α-HfW2O8 by r2SCANh => low-frequency dielectric constant 10.0
Ca6GeO8 (space group Fm-3m) by r2SCANh => low-frequency dielectric constant 11.1
Ag2ZnSnTeS3 (space group Cm) by r2SCAN+rVV10 => low-frequency dielectric constant 10.9
SrCu2O3 (space group Cmmm) by r2SCAN+U+rVV10, with HSE06's ε∞ => low-frequency dielectric constant 9.7
Rb4NaLu3Ta2O12 (space group P2) by r2SCANh => low-frequency dielectric constant 12.3
LuBO3 (space group R-3c) by PBE0 => low-frequency dielectric constant 8.4
GdScO3 (space group Pnma) by r2SCAN, with HSE06's ε∞ => low-frequency dielectric constant 25.9; vs lab value: static permittivity 21 (orthorhombic perovskite, single crystal, 298 K)
GeSiAs2 (space group Pm) by DFT-r2SCAN => low-frequency dielectric constant 5.5